compound & symmetry & system & functional & remark & result \\
\hline
barium hexachloroplatinate & No. 15 & $\mathrm{Na_{Ba}}$ defect & r2SCAN+rVV10 with HSE06 band edges & further charges may be stable & 0–0 transition energy for electron capture starting from charge state 0 2.04 eV; relaxation energy for electron capture in charge state 0 0.74 eV; ⟨ħω⟩ (e⁻ capture, initial q = 0) 15 meV; lower-bound estimate of the Huang–Rhys parameter S for electron trapping in charge state 0 48.9; classical CC-diagram barrier to nonradiative electron trapping by a defect of charge 0 0.57 eV; peak photon energy emitted if electron capture by the 0 charge state is radiative 1.30 eV \\
Sr$_{4}$ZnIn$_{3}$ (0 0 1) & No. 123 & terminated by a half layer of Zn over Sr & r2SCAN meta-GGA & - & surface energy γ 0.77 J/m² \\
SbF5 & C2/c & (110) surface, ending in F over F, F, F and F, from the bulk band edges & HSE06 hybrid DFT & - & electron affinity (EA) 5.81 eV \\
MgCdZn$_{2}$Te$_{4}$ (0 0 1) & No. 121 & terminated by a half layer of Zn over 2 Te & r2SCAN+rVV10 & - & tensile surface stress τ averaged over in-plane directions -0.1 N/m \\
zircon-type ytterbium orthovanadate (1 1 0) & - & terminated by a half layer of O over a half layer of YbV, a half layer of O and 2 O & r2SCAN meta-GGA & - & surface energy γ 0.92 J/m² \\
schafarzikite-type NiSb$_{2}$O$_{4}$ & - & nickel vacancy ($\mathrm{V_{Ni}}$) diffusion, ion charge: 2, path: the easiest & r2SCAN+U on a learned potential's paths & - & migration energy 1.26 eV \\
Hf$_{3}$ZrO$_{8}$ & No. 2 & $\mathrm{F_{O}}$ defect, Wyck. 2i, x/a = 0.43, y/b = 0.35, z/c = 0.83 & r2SCAN with HSE06 band edges & further charges may be stable & donor level (+/0) above E$_{v}$ 4.85 eV; donor level (+/0) below E$_{c}$ 0.67 eV \\
Sr$_{3}$(BO$_{3}$)P & No. 194 & $\mathrm{Tb_{Sr}}$ defect, 2b lattice site, (x, y, z) = (0, 0, 0.25), growth limit where this defect forms most easily & r2SCAN with HSE06 band edges & further charges may be stable & formation energy (charge +1, Fermi level at VBM) -1.00 eV \\
TbCrTeO$_{6}$ (0001) & No. 163 & terminated by a half layer of Tb over 3 O, from the bulk band edges & r2SCAN+U & 4f levels left out & electron affinity (EA) 3.83 eV \\
monoclinic ZrO2 & P21/c & Si on Zr's site next to Ta on Zr's site & PBE0 & some electrons of Si_Zr–Ta_Zr(-2) may be the host's own & double acceptor level (-/2-) above E$_{v}$ 5.35 eV \\
ferroelectric LiNbO3 & R3c & Ta on Li's site & r2SCAN with HSE06 band edges & further charges may be stable & spectral width of the emission at T = 300 K (h⁺ capture, initial q = +3) 0.55 eV \\
Mg$_{6}$GeO$_{8}$ & No. 225 & $\mathrm{Ge_{Mg}}$ defect & DD-RSH-CAM & further charges may be stable & transition level (2+/0) above E$_{v}$ 5.65 eV; transition level (2+/0) below E$_{c}$ 2.63 eV \\
Sr$_{x}$Ni$_{1-x}$O (x = 0.938) & No. 225 & configurationally random alloy & r2SCAN meta-GGA & - & average Sr–O nearest-neighbor distance 2.58 Å; average Ni–O nearest-neighbor distance 2.59 Å \\
C16H12MnN2O4 & P-1 & (011) surface, ending in NH over H (out of CH), C, C, 2 C (out of C2H) and H & r2SCAN+rVV10 & - & surface energy γ 0.32 J/m² \\
cubic indium(III) oxide & - & nearest-neighbor $\mathrm{Ge_{In}}$–$\mathrm{W_{In}}$ pair & HSE06 hybrid DFT & - & net magnetic moment of the defect with charge +4 0 μ_B; net magnetic moment of the defect with charge +2 0 μ_B \\
SnNb$_{4}$Se$_{8}$ & No. 12 & - & r2SCAN+rVV10 & - & strain ε of the layer when freed from the bulk 0.0 %; interlayer d-spacing of the bulk 13.84 Å; minimum interlayer atom–atom distance 3.57 Å \\
TiSi$_{2}$O$_{6}$ & No. 15 & $\mathrm{Al_{Ti}}$ defect & r2SCAN with HSE06 band edges & - & emission linewidth at 300 K for electron capture by the 0 charge state 0.82 eV \\
C6H6CoNO3P & P-1 & - & r2SCAN+rVV10 & - & vertical distance between the top and bottom atoms of a layer 8.52 Å; interlayer d-spacing of the bulk 8.31 Å; minimum interlayer atom–atom distance 2.16 Å \\
Ba$_{2}$HfTe$_{2}$S$_{2}$ (0 0 1) & No. 139 & terminated by Te over Ba & r2SCAN+rVV10 & - & tensile surface stress τ averaged over in-plane directions 0.4 N/m \\
Nd$_{3}$Si$_{2}$S$_{8}$Br (2 0 $\bar{1}$) & No. 15 & terminated by S over S, S and S & r2SCAN meta-GGA & - & change in distance of the outermost S atoms from the slab midplane on relaxation -0.04 Å \\
strontium nitride fluoride & No. 227 & $\mathrm{V_{Sr}}$ defect & HSE06 hybrid DFT & further charges may be stable & transition level (4+/3+) above E$_{v}$ 0.58 eV; transition level (4+/3+) below E$_{c}$ 1.87 eV; transition level (3+/+) above E$_{v}$ 0.93 eV; transition level (3+/+) below E$_{c}$ 1.52 eV; transition level (+/2-) above E$_{v}$ 1.26 eV; transition level (+/2-) below E$_{c}$ 1.19 eV \\
V3B2 & P4/mbm & (100) surface, ending in V over B & r2SCAN meta-GGA & - & change in distance of the outermost V atoms from the slab midplane on relaxation -0.14 Å \\
magnesium sesquicarbide & No. 12 & $\mathrm{Al_{C}}$ defect, Wyckoff position 2a at (0, 0, 0), chemical potentials most favourable to the defect & r2SCAN with HSE06 band edges & - & formation energy (charge -1, Fermi level at VBM) 4.88 eV \\
Ba$_{4}$In$_{2}$Te$_{2}$Se$_{5}$ & No. 127 & $\mathrm{Sn_{In}}$ defect & r2SCAN+rVV10 with HSE06 band edges & - & spectral width of the emission at T = 300 K (h⁺ capture, initial q = 0) 0.37 eV \\
GaAl$_{3}$N$_{4}$ & No. 31 & Al–Ga antisite pair, charge: 0 & r2SCAN meta-GGA & - & energy cost of swapping two nearby atoms 0.02 eV \\
ZrCo$_{3}$B$_{2}$ (01$\bar{1}$2) & No. 166 & terminated by Zr over CoB$_{2}$ & r2SCAN meta-GGA & - & work function 4.18 eV \\
BiZn$_{2}$O$_{2}$(PO$_{4}$) & No. 62 & $\mathrm{Zn_{i}}$ diffusion, ion charge: 2, path: the easiest & r2SCAN on a learned potential's paths & - & migration energy 0.53 eV \\
CuCd$_{2}$GaTe$_{4}$ (1 0 1) & No. 121 & terminated by a half layer of Cu over Te & r2SCAN+rVV10 & - & calculated band gap at the surface 0.80 eV \\
guanajuatite (bismuth(III) selenide) & - & $\mathrm{Se_{Bi}}$ defect, multiplicity 4, Wyckoff letter c, fractional position 0.01, 0.25, 0.17 & HSE06 hybrid DFT & - & transition level (+/-) above E$_{v}$ 0.74 eV; transition level (+/-) below E$_{c}$ 0.79 eV \\
cubic dysprosia & - & $\mathrm{Ga_{Dy}}$ defect, crystallographic site 8a located at 0, 0, 0 & r2SCAN with HSE06 band edges & - & number of unpaired electrons outside 4f shells in charge state +2 0.00; number of unpaired electrons outside 4f shells in charge state +1 1; number of unpaired electrons outside 4f shells in charge state 0 0.00; number of unpaired electrons outside 4f shells in charge state -2 0.00 \\
ZnWN$_{2}$ & No. 194 & $\mathrm{N_{W}}$ defect, atomic chemical potentials pinned by the products of host decomposition & r2SCAN with HSE06 band edges & - & formation energy (charge 0, Fermi level at VBM) 7.91 eV; formation energy (charge -1, Fermi level at VBM) 7.92 eV; formation energy (charge -2, Fermi level at VBM) 8.02 eV; formation energy (charge -3, Fermi level at VBM) 8.47 eV \\
γ-Sr$_{2}$GeSe$_{4}$ & - & $\mathrm{N_{Se}}$ defect, 4b site (0.25, 0.08, 0.81) & HSE06 hybrid DFT & - & double donor level (2+/+) above E$_{v}$ 0.16 eV; double donor level (2+/+) below E$_{c}$ 2.55 eV; donor level (+/0) above E$_{v}$ 0.45 eV; donor level (+/0) below E$_{c}$ 2.25 eV; acceptor level (0/-) above E$_{v}$ 0.86 eV; acceptor level (0/-) below E$_{c}$ 1.84 eV \\